- monoclinic Co₂Se₃ (P2₁/m): DFT (PBEsol) near-Fermi-level density of states (DOS, window half-width ≈ 0.2 eV) 0.686 states/eV per atom
- tetragonal BaCrS₂ (P4/nmm), (001) plane strained biaxially by +3%: WC near-Fermi-level density of states (DOS, window half-width ≈ 0.2 eV) 0.166 states/eV per atom, spin polarization near EF 82.58 %, largest on-site spin moment 3.695 μB
- FePd4Ni4 (I4/mmm), +3% biaxial strain in the (110) plane, other dimensions held: r2SCAN meta-GGA near-Fermi-level density of states (DOS, window half-width ≈ 0.2 eV) 0.800 states/eV per atom, spin polarization near EF -66.58 %, largest on-site spin moment 3.444 μB, elastic strain energy 26.17 meV atom⁻¹, avg. in-plane stress (+ = tension) 9.877 GPa
- hexagonal NbAu₂ (P6/mmm), (112̄0) plane strained biaxially by -4.5%: DFT (PBEsol) near-Fermi-level density of states (DOS, window half-width ≈ 0.2 eV) 0.312 states/eV per atom, elastic strain energy 100.6 meV atom⁻¹, avg. in-plane stress (+ = tension) -23.93 GPa
- WFe2Ni5 (I4/mmm): optB88-vdW near-Fermi-level density of states (DOS, window half-width ≈ 0.2 eV) 0.898 states/eV per atom, spin polarization near EF -65.36 %, largest on-site spin moment 2.177 μB
- monoclinic Nb₂BiS₆ (C2/m), (001) plane strained biaxially by -0.5%: DFT (PBEsol) near-Fermi-level density of states (DOS, window half-width ≈ 0.2 eV) 0.243 states/eV per atom, elastic strain energy 0.634 meV atom⁻¹, avg. in-plane stress (+ = tension) -0.629 GPa
- NiAu (Pm-3m), on the lattice of PdAu: WC+SOC near-Fermi-level density of states (DOS, window half-width ≈ 0.2 eV) 1.572 states/eV per atom, mean carrier speed at the Fermi energy 1.832 10⁵ m/s, largest on-site spin moment 0.358 μB
- tetragonal NbGe₂ (I4/mmm), (001) plane strained biaxially by +0.75%: DFT (PBEsol) near-Fermi-level density of states (DOS, window half-width ≈ 0.2 eV) 0.316 states/eV per atom, mean carrier speed at the Fermi energy 6.857 10⁵ m/s, elastic strain energy 1.780 meV atom⁻¹, avg. in-plane stress (+ = tension) 2.535 GPa
- cubic Ni₃Sb (Pm3̄m): HSE06 hybrid DFT near-Fermi-level density of states (DOS, window half-width ≈ 0.2 eV) 0.529 states/eV per atom
- orthorhombic CsMg₂Pb₂As₃ (Pmmm): DFT (PBEsol) near-Fermi-level density of states (DOS, window half-width ≈ 0.2 eV) 0.154 states/eV per atom
- tetragonal WMo₂Co₂ (I4mm): LAK near-Fermi-level density of states (DOS, window half-width ≈ 0.2 eV) 0.550 states/eV per atom, spin polarization near EF -28.77 %, largest on-site spin moment 1.538 μB
- cubic NbO₂ (Fm3̄m): HSE06 hybrid DFT near-Fermi-level density of states (DOS, window half-width ≈ 0.2 eV) 0.854 states/eV per atom, mean carrier speed at the Fermi energy 2.400 10⁵ m/s, ΔE relative to I41/a 352.3 meV atom⁻¹
- trigonal La₂Au₆Si (P3̄m1): HISS near-Fermi-level density of states (DOS, window half-width ≈ 0.2 eV) 0.385 states/eV per atom
- orthorhombic Ba₃BiAs₄ (Immm): r2SCAN meta-GGA (remark: doubtful) near-Fermi-level density of states (DOS, window half-width ≈ 0.2 eV) 0.325 states/eV per atom
- tetragonal TaMoN (P4/nmm), -1% axial strain in the [001] direction: r2SCAN meta-GGA near-Fermi-level density of states (DOS, window half-width ≈ 0.2 eV) 0.264 states/eV per atom, elastic strain energy 1.847 meV atom⁻¹, uniaxial stress (tension positive) -4.565 GPa
- TiIrRhAl (I-4m2): DFT (PBEsol) near-Fermi-level density of states (DOS, window half-width ≈ 0.2 eV) 0.273 states/eV per atom, mean carrier speed at the Fermi energy 6.143 10⁵ m/s
- tetragonal InPtAu₆ (I4/mmm): DFT (PBEsol) near-Fermi-level density of states (DOS, window half-width ≈ 0.2 eV) 0.306 states/eV per atom
- monoclinic Bi₂GaSbTe₆ (Pm): DFT-LDA near-Fermi-level density of states (DOS, window half-width ≈ 0.2 eV) 0.124 states/eV per atom
- Au4Zn2Al (I4/mmm), +2.4% biaxial strain in the (001) plane: r2SCAN meta-GGA near-Fermi-level density of states (DOS, window half-width ≈ 0.2 eV) 0.287 states/eV per atom, avg. in-plane stress (+ = tension) 1.137 GPa
- rhombohedral Pb₃Hg₂Te₅ (R3̄m): DFT (PBEsol) near-Fermi-level density of states (DOS, window half-width ≈ 0.2 eV) 0.234 states/eV per atom
- Zr5Sn2C3 (R-3m): r²SCAN+SOC near-Fermi-level density of states (DOS, window half-width ≈ 0.2 eV) 0.275 states/eV per atom
- FeCoB2 (Pmc21): r2SCAN meta-GGA near-Fermi-level density of states (DOS, window half-width ≈ 0.2 eV) 0.353 states/eV per atom, spin polarization near EF -48.70 %, largest on-site spin moment 1.476 μB
- tetragonal Ru₄Pd₄Ni (I4/mmm), +3% axial strain in the [001] direction: AM05 near-Fermi-level density of states (DOS, window half-width ≈ 0.2 eV) 1.530 states/eV per atom
- rhombohedral Ag₅NiSn₂ (R3m), in the Cu₅NiSn₂ lattice: DFT (PBEsol) near-Fermi-level density of states (DOS, window half-width ≈ 0.2 eV) 0.260 states/eV per atom